Computed values

We ran DD-RSH-CAM on the point defect C_Al in rhombohedral AlF₃ and found that its distance from the C atom to its nearest neighbour, F (charge -5) is 1.58 Å and its displacement of the C atom from the lattice site (charge -5) is 1.88 Å.